We ran HISS on a (110) slab of Zr$_3$Fe$_2$Ir intermetallic in P4/mmm, #123 (4.5-Å-thick slab) and found that its density of states within about 0.2 eV of the Fermi energy is 0.432 states/eV per atom, its spin polarization near the Fermi level is 4.92 % and its largest atomic spin magnetic moment is 3.024 μB. We ran hybrid DFT (HSE06) on a (101) slab of W$_5$RuIr$_4$ intermetallic in P4/mmm, #123 (10.9-Å-thick slab) and found that its density of states within about 0.2 eV of the Fermi energy is 0.569 states/eV per atom. When a (100) slab of Ti$_2$Pt$_2$Pd intermetallic in P4/mbm, #127 (7.3-Å-thick slab) is calculated with DFT (LDA), the density of states within about 0.2 eV of the Fermi energy is 1.335 states/eV per atom. We ran hybrid DFT (HSE06) on a (001) slab of MgLa$_3$Al intermetallic in Cmcm, #63 (5.4-Å-thick slab) and found that its density of states within about 0.2 eV of the Fermi energy is 0.783 states/eV per atom. When the (0001) surface of Pd2AuSn4 in R-3m (9.2 Å film) is calculated with r2SCAN+rVV10, the density of states within about 0.2 eV of the Fermi energy is 0.616 states/eV per atom. When a (110) slab of Ti$_3$Fe$_2$Pd intermetallic in P4/mmm, #123 (8.1-Å-thick slab) is calculated with DFT (PBEsol), the density of states within about 0.2 eV of the Fermi energy is 0.817 states/eV per atom. When the nickel hafnium germanide Ni$_2$HfGe$_2$ in P4/nmm, #129 is calculated with DFT (PBEsol), the density of states within about 0.2 eV of the Fermi energy is 0.461 states/eV per atom, the VRH shear modulus G is 54.52 GPa, the aggregate Young's modulus Y (VRH) is 147.0 GPa, the stiffness matrix element C11 is 224.9 GPa, the stiffness matrix element C12 is 131.6 GPa and the stiffness matrix element C13 is 129.0 GPa. We ran DFT (r2SCAN) on the (100) surface of Ba2GaSe in Cmcm (9.4 Å film) and found that its density of states within about 0.2 eV of the Fermi energy is 0.699 states/eV per atom. When the (010) surface of Ca3Pt4Si2 in C2/m (6.4 Å film) is calculated with DFT (r2SCAN), the density of states within about 0.2 eV of the Fermi energy is 0.457 states/eV per atom. We ran DFT (PBEsol) on Ta$_5$Pt intermetallic in Cmmm, #65 and found that its density of states within about 0.2 eV of the Fermi energy is 0.767 states/eV per atom, its VRH shear modulus G is 76.29 GPa, its aggregate Young's modulus Y (VRH) is 206.0 GPa, its Voigt-Reuss-Hill Poisson ratio ν$_{VRH}$ is 0.350, its longitudinal wave velocity of the polycrystalline aggregate is 4.311 km s⁻¹ and its transverse wave speed c$_T$ in a polycrystalline solid is 2.070 km s⁻¹. When a (010) slab of Sn$_3$Pd$_2$RhY$_2$La in Amm2, #38 (6.5-Å-thick slab) is calculated with AM05, the density of states within about 0.2 eV of the Fermi energy is 0.646 states/eV per atom. When a (11$\bar{2}$0) slab of strontium lanthanum platinum phosphide SrLaPt$_2$P$_2$ in P$\bar{3}$m1, #164 (4.1-Å-thick slab) is calculated with hybrid DFT (HSE06) (remark: doubtful), the density of states within about 0.2 eV of the Fermi energy is 0.293 states/eV per atom. When a (110) slab of MgAgAs-type NiErSb (8.8-Å-thick slab) is calculated with DFT (PBEsol), the density of states within about 0.2 eV of the Fermi energy is 2.709 states/eV per atom, the spin polarization near the Fermi level is -84.68 % and the largest atomic spin magnetic moment is 2.627 μB. We ran MS0 on a (100) slab of Fe$_7$Co intermetallic in I4/mmm, #139 (9.9-Å-thick slab) and found that its density of states within about 0.2 eV of the Fermi energy is 0.763 states/eV per atom and its largest atomic spin magnetic moment is 2.867 μB. When a (0001)-oriented film of scandium nickel silicide Sc$_2$Ni$_6$Si (around 11 Å in thickness, indices relative to the ordered structure's axes, outermost Ni exchanged for Pt) is calculated with HISS, the density of states within about 0.2 eV of the Fermi energy is 0.339 states/eV per atom. When a (110) slab of ZrFeRhGa intermetallic in F$\bar{4}$3m, #216 (8.6-Å-thick slab) is calculated with DFT (PBEsol), the density of states within about 0.2 eV of the Fermi energy is 0.704 states/eV per atom, the spin polarization near the Fermi level is -50.60 % and the largest atomic spin magnetic moment is 1.708 μB. We ran r2SCAN+SOC on SrScSn in P4/nmm and found that its density of states within about 0.2 eV of the Fermi energy is 1.337 states/eV per atom. When a (10$\bar{1}$0) slab of strontium silver copper antimonide SrAgCu$_2$Sb$_2$ in P$\bar{3}$m1, #164 (11.4-Å-thick slab) is calculated with r2SCAN+SOC, the density of states within about 0.2 eV of the Fermi energy is 0.425 states/eV per atom. When SnHfSe$_2$Te$_2$ in C2/m, #12 is calculated with DFT (r2SCAN), the density of states within about 0.2 eV of the Fermi energy is 0.388 states/eV per atom. We ran DFT (r2SCAN) on a (100) slab of Ta$_4$Rh$_5$ intermetallic in I4/mmm, #139 (16.8-Å-thick slab) and found that its density of states within about 0.2 eV of the Fermi energy is 0.774 states/eV per atom. We ran r2SCAN+D3(BJ) on a (110) slab of vanadium molybdenum silicide V$_2$MoSi in Ama2, #40 (9.6-Å-thick slab) and found that its density of states within about 0.2 eV of the Fermi energy is 0.870 states/eV per atom. When a (010) slab of Ta$_2$Co$_3$Cu$_3$ intermetallic in Cm, #8 (9.0-Å-thick slab) is calculated with DFT (LDA), the density of states within about 0.2 eV of the Fermi energy is 0.861 states/eV per atom. When a (10$\bar{1}$0) slab of Pd$_5$Sn intermetallic in R32, #155 (5.5-Å-thick slab) is calculated with DFT (PBEsol), the density of states within about 0.2 eV of the Fermi energy is 1.240 states/eV per atom. We ran r2SCAN+SOC on W$_2$VGeSi$_5$ in I4mm, #107 and found that its density of states within about 0.2 eV of the Fermi energy is 0.255 states/eV per atom. We ran DFT (LDA) on the (101) surface of Mn2Pd3 in I4/mmm (9.0 Å film) (remark: not the ground state) and found that its density of states within about 0.2 eV of the Fermi energy is 0.562 states/eV per atom, its spin polarization near the Fermi level is -16.37 % and its largest atomic spin magnetic moment is 4.064 μB. We ran DFT (LDA) on the (001) surface of Y4CTe2 in C2/m (14.6 Å film) and found that its density of states within about 0.2 eV of the Fermi energy is 0.670 states/eV per atom. When a (100)-oriented film of CaNi$_2$Ga$_2$ intermetallic (thickness ≈ 8 Å, Sr substituted for the outermost Ca) is calculated with HISS, the density of states within about 0.2 eV of the Fermi energy is 0.443 states/eV per atom. When a (110)-oriented film of LaCu$_2$ intermetallic (thickness ≈ 13 Å, Ge substituted for the outermost Cu) is calculated with DFT (r2SCAN), the density of states within about 0.2 eV of the Fermi energy is 0.677 states/eV per atom. We ran hybrid DFT (HSE06) on a (10$\bar{1}$0)-oriented film of PtAg$_5$ intermetallic (~13 Å thick ({11-20} of the parent hexagonal lattice)) and found that its density of states within about 0.2 eV of the Fermi energy is 0.227 states/eV per atom. When the (110) surface of ScAg4 in I4/m (4.6 Å film) is calculated with HSE03 (remark: doubtful), the density of states within about 0.2 eV of the Fermi energy is 0.461 states/eV per atom. We ran hybrid DFT (HSE06) on the (110) surface of Ni5As2 in Ibam (10.3 Å film) and found that its density of states within about 0.2 eV of the Fermi energy is 0.375 states/eV per atom. We ran DFT (PBEsol) on the (010) surface of Ru4Ni in Immm (3.7 Å film) and found that its density of states within about 0.2 eV of the Fermi energy is 1.775 states/eV per atom.